First-principles data

compound & system & functional & remark & result \\
\hline
low-density a-InGaZnO4 model with ρ = 4.75 g·cm⁻³ & O atom (neighbours Ga at 1.92 Å (which has 3 O), Zn at 2.03 Å (4 O), In at 2.23 Å (5 O), In at 2.33 Å (5 O); 2.68 Å from the defect) at interstitial H (charge -1; as H on metal; nearest metals Ga at 1.6 Å, In at 2.2 Å, Zn at 3.5 Å, Zn at 3.8 Å and In at 4.0 Å) & HSE06 ΔSCF on r2SCAN geometries & not checked against measurements; a learned potential made the glass; usually not the lowest form at this charge; without the cell's charged background, about 0.2 eV higher per unit of positive charge & core-level O 1s binding-energy shift (relative to its element's mean in the defect-free film) -0.07 eV \\
α-cristobalite SiO2 (101) with a trimethylsiloxy grafting density of 2.4 nm⁻² and a surface OH density of 2.4 nm⁻² & In atom (bonded to 3 C, and to O of the surface) of intact adsorbed InMe3, coverage 0.61 per nm² & HSE06 ΔSCF on r2SCAN+rVV10 geometries & not checked against measurements; one of several forms of this termination & core-level In 3d5/2 binding-energy shift (relative to In bonded to 3 C in gaseous InMe3) -1.82 eV \\